First-principles data

Task: estimate the PBEsol result for Co$_{5}$Nb (Cmmm) (AFM, alternating (100) planes).
Answer: volume 11 Å³ per atom

Task: estimate the r2SCAN result for MgMnCu4Al2 (P4/mmm) (remark: not the ground state).
Answer: volume 13 Å³ per atom

Q: What does RPA@r2SCAN give for Hf3Sn (Pm-3m)?
A: The energy of formation is -0.3 eV per atom.

Q: What does PET-MAD-S 1.6 (machine-learned potential) give for Pt$_{4}$S$_{5}$Te$_{3}$ (Pm) (remark: doubtful: it includes the strain energy of another functional's geometry)?
A: The energy of formation is -0.4 eV per atom.

Task: estimate the optPBE-vdW result for SSe$_{4}$TeW$_{3}$ (Cm).
Answer: volume 22 Å³ per atom

Task: estimate the vdW-DF-cx result for Mo4SiC2P (P-6m2).
Answer: density of states within about 0.2 eV of the Fermi level 0.648 states/eV per atom

Task: estimate the PBEsol result for F$_{6}$SbTl (R$\bar{3}$m) (starting from the R$\bar{3}$m structure).
Answer: shear modulus (Hill average) 7.11 GPa, Young's modulus (Hill average) 19.01 GPa, elastic constant C11 32.55 GPa, elastic constant C12 17.03 GPa and elastic constant C13 10.36 GPa

Task: estimate the r2SCAN result for Hf3FeIr2 (P4/mmm) (-2.4% biaxial strain in the (001) plane).
Answer: calculated band gap 0.0 eV

Task: estimate the rev-vdW-DF2 result for ZrSe2O6 (P-3m1) (-3% biaxial strain in the (0001) plane).
Answer: volume 16 Å³ per atom

Task: estimate the mBJ result for K2SrCd2Te4 (C2/m) (remark: doubtful).
Answer: hole mass (harmonic mean over directions) 0.836 m_e

Task: estimate the PBEsol result for Lu$_{2}$NbO$_{7}$Sc (Cm).
Answer: hole mass (harmonic mean over directions) 1.757 m_e

Task: estimate the HSE06 result for AlNbO$_{6}$Sr$_{2}$ (P4/mmm) (ε_[001] = +2%, uniaxial).
Answer: lattice constant a 3.902 Å, lattice constant c 7.947 Å, density 5.368 g/cm³, mean distance to the nearest neighbour 2.083 Å, shortest distance from Nb to its first shell of neighbours 1.951 Å and longest distance from Nb to its first shell of neighbours 1.964 Å

Task: estimate the PET-OMat-S (machine-learned potential) result for FeTi2S4 (F-43m).
Answer: volume 18 Å³ per atom

Q: What does rSCAN give for Br$_{4}$Rb$_{2}$S (I4/mmm) (under +3% shear between [100] and [001])?
A: The mean electron mass is 0.75 electron masses.

Task: estimate the optB88-vdW+SOC result for ZrMnIrSn (F-43m) (on the lattice of TiMnIrSn).
Answer: calculated smallest direct gap 0.378 eV

Task: estimate the HSE06 result for C10H22MnN4O16P4 (P-1).
Answer: largest spin moment on one atom 4.433 μB

Experimentally, As2CdSi (I-42d) has a formation enthalpy of -74.5 kJ/mol.
Task: estimate the HSE06 result for chalcopyrite As$_{2}$CdSi (I$\bar{4}$2d) (remark: doubtful: it includes the strain energy of another functional's geometry).
Answer: energy of formation -0.2 eV per atom

Task: estimate the LAK result for ZrS (P4/nmm) (-2% uniaxial strain along [100]).
Answer: density of states within about 0.2 eV of the Fermi level 0.613 states/eV per atom and mean Fermi velocity 4.671 10⁵ m/s

Task: estimate the PET-MAD-S 1.6 (machine-learned potential) result for Hf$_{4}$N$_{3}$ (R$\bar{3}$m).
Answer: lowest optical phonon at the zone centre (negative if imaginary) 81.97 cm⁻¹

Task: estimate the PET-OMat-S (machine-learned potential) result for WZr$_{6}$ (R$\bar{3}$).
Answer: energy of formation 0.1 eV per atom

Q: What does EAM (force field) give for AlCoNi$_{6}$ (P4/mmm)?
A: The volume is 11 Å³ per atom.

Task: estimate the HSE06 result for scheelite-type CeO$_{4}$V.
Answer: net moment 0.2 μB per atom

Q: What does HSE06 give for Fe$_{2}$Si (P$\bar{3}$m1) (ISPIN = 1) (remark: doubtful)?
A: The calculated band gap is 1.3 eV.

Q: What does HSE06@PBE give for AlLu$_{2}$NbO$_{7}$ (Cm) (+0.8% isotropic strain within the (001) plane)?
A: The calculated band gap is 6.1 eV.

Q: What does MACE-MPA-0 (machine-learned potential) give for PbMg4SSe4 (R3m) (remark: without LO-TO splitting)?
A: The top optical phonon is 324 cm⁻¹.

Task: estimate the mBEEF result for ClCsGeO$_{6}$ (P312) (ε_[11$\bar{2}$0] = -1.6%, uniaxial).
Answer: calculated smallest direct gap 3.084 eV

Q: What does PBEsol0 give for LaNbS$_{4}$ (I4$_{1}$/a) (constrained to the LaVS$_{4}$ lattice)?
A: The calculated band gap is 2.7 eV.

Q: What does HSE06 give for Ag$_{4}$CaGe$_{2}$S$_{8}$Sr (P222)?
A: The calculated smallest direct gap is 1.335 eV.

Q: What does HISS give for ScO2 (P42/mnm)?
A: The volume is 13 Å³ per atom.

Task: estimate the AM05 result for Sc2GeO5 (C2/c) (+1% uniaxial strain along [010]) (remark: doubtful).
Answer: hole mass (harmonic mean over directions) 2.718 m_e

Q: What does MACE-MPA-0 (machine-learned potential) give for MgMo$_{5}$S$_{8}$ (F$\bar{4}$3m)?
A: The longitudinal speed of sound in a polycrystal is 5.703 km/s, the transverse speed of sound in a polycrystal is 2.133 km/s and the elastic Debye temperature is 274.8 K.

Q: What does PBEsol+SOC give for CsCl-type MnRh (FM configuration)?
A: The net moment is 2.0 μB per atom.